First-principles data

DFT-r2SCAN predicts that triclinic SrCaMo₂O₈ (P1̄, No. 2) (2/2 superlattice) has a hole mass (harmonic mean over directions) of 2.389 m_e. MS-PBEl predicts that hexagonal Ru₂BC (P6̄m2, No. 187) (4/4 superlattice) has a calculated band gap of 0.00 eV.